At the r²SCAN level, La₄Y₈Ni₈Cu₄Si₂₀SeS₃ (space group Pmm2) shows a magnetic moment of 0.0 μB/atom. At the r²SCAN level, Ba₃SrZr₂Nb₂O₁₂ (space group R-3) shows a magnetic moment of 0.0 μB/atom. According to r²SCAN, Sc4Fe3Co5 (space group P-6m2) has a magnetic moment of 1.0 μB/atom. At the r²SCAN level, Sc₄SbSe₂ (space group Cmcm) shows a magnetic moment of 0.0 μB/atom. At the r²SCAN level, LiMgMnIn₁₄As₁₆ (space group C2) shows a magnetic moment of 0.1 μB/atom. At the r²SCAN level, La₂Ta₂O₇I₂ (space group P4₂/m) shows a magnetic moment of 0.0 μB/atom. At the r2SCAN+rVV10 level, ordered W₀.₂₅Mo₀.₇₅Te₂ (space group P6₃/mmc) shows a magnetic moment of 0.0 μB/atom. At the r²SCAN level, lanthanum monogermanide (space group Cmcm) shows a magnetic moment of 0.0 μB/atom. According to r²SCAN, Ca2SeS (space group Pmmn) has a magnetic moment of 0.0 μB/atom. According to optB86b-vdW, SbSe₂ (space group C2/m) has a magnetic moment of 0.0 μB/atom. At the r²SCAN level, Ba₂NdTaO₆ (space group C2/m) (remark: 4f moments left out) shows a magnetic moment of 0.0 μB/atom. According to r2SCAN+rVV10, CsGe₄Nb₁₆Te₁₆ (space group P4/m) has a magnetic moment of 0.0 μB/atom. At the r2SCAN+U level, calcium ferrite (space group Cmcm) shows a magnetic moment of 0.0 μB/atom. At the r²SCAN level, Ge2Sb (space group C2/m) shows a magnetic moment of 0.0 μB/atom. According to r²SCAN, Ti₅Nb₃N₁₀ (space group Amm2) has a magnetic moment of 0.0 μB/atom. At the r2SCAN+rVV10 level, La4Te3 (space group I-43d) shows a magnetic moment of 0.0 μB/atom. At the r²SCAN level, Hf(CN₂)Cl₂ (space group Cmmm) shows a magnetic moment of 0.0 μB/atom. At the r²SCAN level, KCa₂Ta₃O₁₀ (space group P2₁) shows a magnetic moment of 0.0 μB/atom. At the r²SCAN level, MnAl₂Si (space group P6₃/mmc) shows a magnetic moment of 0.0 μB/atom. At the r2SCAN+rVV10 level, zircon lutetium orthovanadate shows a magnetic moment of 0.0 μB/atom. At the r²SCAN level, B19 WIr shows a magnetic moment of 0.0 μB/atom. At the r²SCAN level, FeNiP (space group Pnma) shows a magnetic moment of 0.0 μB/atom. According to r²SCAN, ZnSiN2 (space group I-42d) has a magnetic moment of 0.0 μB/atom. At the r²SCAN level, ZrIr₂Zn (space group P4/mmm) shows a magnetic moment of 0.0 μB/atom. According to r2SCAN+rVV10, ordered Mg₀.₈Zn₀.₂Se (space group R3m) has a magnetic moment of 0.0 μB/atom. At the r2SCAN+rVV10 level, Li₂MgO₂ (space group P-3m1) shows a magnetic moment of 0.0 μB/atom. According to r²SCAN, Nb₆HgBi (space group Cmcm) has a magnetic moment of 0.0 μB/atom. According to r2SCAN+U+rVV10, tausonite (strontium titanate) has a magnetic moment of 0.0 μB/atom. At the r²SCAN level, Pd₆B (space group C2/c) shows a magnetic moment of 0.0 μB/atom. According to r²SCAN, Cs3RbTlAl3S8 (space group C2) has a magnetic moment of 0.0 μB/atom. According to r²SCAN, TiNi3-type ThPd₃ has a magnetic moment of 0.0 μB/atom. According to r²SCAN, SrAl2S4 (space group C2/c) has a magnetic moment of 0.0 μB/atom.